Simulation summary

Within GFN1-xTB (tight binding), SnGe [P63mc] is found to have an energy relative to the Amm2 structure of 223.3 meV/atom.
the W-Ir-Co compound WIr₂Co [No. 40] was studied in DFT-HSE06 (remark: doubtful), where its energy relative to the Amm2 structure equals 7.26 meV/atom.